Relaxed structures from a DFT study of N on B's site next to a vacancy of B in BN (P63/mmc); at the measured lattice

They can include metastable forms, forms that only their symmetry keeps from distorting, and reference structures, such as a clean host or a free molecule. Many lattices were held, and may come from another functional. Learned potentials proposed many of the starting structures, and made any amorphous part.

A supercell with the defect (82 B and 85 N atoms, net moment 1 μB), relaxed in HSE06:
167
Lattice="-8.764 6.5056 -6.661 -8.764 6.5056 6.661 8.764 6.5056 -6.661" pbc="T T T"
N 0.04 11.549 -11.656
B -1.211 12.232 -11.655
N -1.274 13.667 -11.656
B -6.261 9.403 -8.335
B -3.761 9.403 -8.335
B -1.255 9.402 -8.329
B 1.251 9.4 -8.322
B 3.755 9.399 -8.316
N -5.01 10.124 -8.337
N -2.506 10.124 -8.347
N -0.003 10.124 -8.335
N 2.502 10.124 -8.324
B -5.008 11.573 -8.347
B -2.511 11.574 -8.337
B -0.003 11.571 -8.329
N -6.261 12.293 -8.335
N -3.757 12.293 -8.325
N -1.254 12.292 -8.341
B -6.259 13.738 -8.34
B -3.758 13.737 -8.348
B -1.256 13.74 -8.336
N -5.01 14.461 -8.334
N -2.505 14.461 -8.336
B -5.009 15.904 -8.336
N -6.262 16.629 -8.328
N -6.238 5.062 -4.996
N -3.742 5.078 -4.996
N -1.243 5.091 -4.996
N 1.255 5.104 -4.997
N 3.74 5.149 -4.997
B -7.475 5.787 -4.995
B -4.988 5.796 -4.996
B -2.492 5.808 -4.996
B 0.008 5.821 -4.996
B 2.519 5.84 -4.997
N -7.511 7.222 -4.995
N -5.004 7.241 -4.996
N -2.501 7.256 -4.996
N -0.007 7.27 -4.997
N 2.471 7.287 -4.997
N 4.951 7.3 -4.996
B -8.785 7.918 -4.995
B 6.208 7.901 -4.996
B -6.258 7.957 -4.996
B -3.752 7.973 -4.996
B -1.25 7.987 -4.996
B 1.244 8.001 -4.997
B 3.737 7.98 -4.997
N -8.772 9.371 -4.996
N -6.259 9.401 -4.996
N -3.751 9.419 -4.996
N -1.247 9.437 -4.996
N 3.746 9.446 -4.997
N 1.251 9.454 -4.996
B -10.025 10.097 -4.996
B -7.52 10.106 -4.996
B -5.005 10.132 -4.996
B -2.498 10.151 -4.996
B 0.007 10.169 -4.996
B 2.509 10.172 -4.996
N -10.008 11.556 -4.996
N -7.51 11.56 -4.996
N -5 11.578 -4.996
N -2.492 11.597 -4.996
N 0.018 11.618 -4.996
B -8.758 12.276 -4.996
B -6.254 12.287 -4.996
B -3.746 12.308 -4.996
B -1.237 12.328 -4.996
N -8.754 13.737 -4.997
N -6.249 13.737 -4.996
N -3.741 13.754 -4.996
N -1.229 13.773 -4.996
B -10.006 14.425 -4.996
B -7.494 14.45 -4.997
B -4.993 14.466 -4.996
B -2.485 14.484 -4.996
N -10.015 15.895 -4.996
N -7.504 15.897 -4.996
N -4.994 15.913 -4.996
B -8.729 16.632 -4.995
B -6.241 16.63 -4.996
B -2.506 2.894 -1.657
B -0.001 2.897 -1.666
N -3.758 3.618 -1.66
N -1.253 3.619 -1.662
N 1.251 3.619 -1.669
B -6.262 5.063 -1.662
B -3.758 5.062 -1.661
B -1.253 5.063 -1.666
B 1.253 5.065 -1.675
N -7.514 5.787 -1.668
N -5.01 5.786 -1.662
N -2.506 5.787 -1.662
N -0.002 5.787 -1.667
B -7.515 7.234 -1.665
B -5.011 7.232 -1.661
B -2.507 7.232 -1.663
B 0 7.232 -1.669
N -8.766 7.956 -1.67
N -6.262 7.955 -1.662
N -3.758 7.955 -1.656
N -1.254 7.956 -1.657
N 1.25 7.956 -1.666
B -11.27 9.4 -1.674
B -8.765 9.402 -1.665
B -6.261 9.403 -1.657
B -3.761 9.403 -1.657
B -1.255 9.402 -1.663
B 1.251 9.4 -1.669
N -12.522 10.124 -1.67
N -10.017 10.124 -1.668
N -7.513 10.124 -1.662
N -5.009 10.124 -1.656
N -0.003 10.124 -1.656
B -15.026 11.569 -1.669
B -12.522 11.568 -1.669
B -10.017 11.569 -1.665
B -7.511 11.571 -1.656
B -2.511 11.574 -1.655
B -0.003 11.571 -1.662
N -13.774 12.292 -1.669
N -11.27 12.292 -1.669
N -8.766 12.293 -1.664
N -6.262 12.293 -1.657
N -3.758 12.293 -1.667
N -1.254 12.292 -1.65
B -13.775 13.738 -1.67
B -11.271 13.737 -1.668
B -8.764 13.738 -1.662
B -6.259 13.738 -1.651
B -1.256 13.74 -1.655
N -15.026 14.461 -1.669
N -12.522 14.461 -1.676
N -10.019 14.461 -1.674
N -7.514 14.461 -1.664
N -5.01 14.461 -1.657
N -2.505 14.461 -1.655
N -2.506 10.124 -1.646
B -5.008 11.573 -1.645
B -3.758 13.737 -1.643
N -2.509 2.88 1.665
B -3.755 3.62 1.665
N -6.239 5.121 1.665
N -3.743 5.081 1.665
B -7.49 5.84 1.665
B -4.98 5.83 1.665
B -2.49 5.77 1.665
N -2.478 7.229 1.664
N -7.473 7.289 1.665
N -4.955 7.296 1.665
B -8.735 7.997 1.665
B -6.216 8.023 1.665
B -3.693 7.981 1.665
N -11.248 9.423 1.665
N -8.73 9.439 1.665
N -6.188 9.463 1.665
N -3.626 9.464 1.666
B -12.502 10.137 1.665
N -2.42 10.138 1.666
B -9.99 10.151 1.665
B -7.468 10.172 1.665
B -4.943 10.279 1.665
N -2.423 11.371 1.668
N -7.514 5.787 4.999
B -7.515 7.234 4.995
N -8.766 7.956 5
